Br2 Cs1 K1 in P4/mmm by DFT (PBE) → formation energy referenced to the Fm-3m phases of KBr and CsBr 33.00 meV atom⁻¹